{"formula": "α-cristobalite SiO2(101) with a single-silanol density of 4.9 nm⁻²", "case": "band of the rock of CH3 bonded to Si (mixed with the antisymmetric Si-C stretch of CH3 bonded to Si; the 2nd highest in wavenumber of 3 such; 2 modes per cell) at the reacting site before the step O-SiMe3* + [AlMe2(OiPr)]2 → O-Al2Me3(OiPr)2* + SiMe4 (earlier: SiMe3(NMe2) binds at O-H and loses NMe2 as HNMe2), 1.6 nm² surface cell", "xc": "r²SCAN+rVV10", "weight of the assigned motion in the band [%]": 58}